DFT results

Compound  Symmetry  Case  Functional  Result
SnGe5C2  R3m  -  HSE06  average DOS within approximately ±0.2 eV of the Fermi level 0.058 states/eV per atom
MgCd2Be2Te5  I-4m2  sheared by +1.12% between the [001] and [110] axes  mBEEF  E(ε) − E(0) 0.318 meV atom⁻¹; τ 0.308 GPa